Simulation summary

We ran r2SCAN on Cu at the Σ3 (111)[1-10] symmetric tilt grain boundary in bcc W (substituting for W 2.0 Å from the boundary plane, one solute atom per 0.70 nm²) (remark: this method missed its lab check) and found that its energy change on moving the solute from a substitutional site in bulk W to the segregation site is -0.65 eV.